Computed values

Task: estimate the Boltzmann equation in r2SCAN result for Mg4N4Zr (P-1).
Answer: wave-like tunneling fraction of the lattice thermal conductivity at 300 K calculated with r2SCAN 8.00 %, r2SCAN Boltzmann-transport lattice thermal conductivity anisotropy (highest/lowest direction) at 300 K 1.36, 300 K lattice thermal conductivity (LTC) in the lowest-κ direction from r2SCAN Boltzmann transport calculations 5.93 W/mK, mean phonon Γ/ω (r2SCAN, 300 K) 2.2 % and average κL at 300 K (BTE, r2SCAN) 6.78 W/mK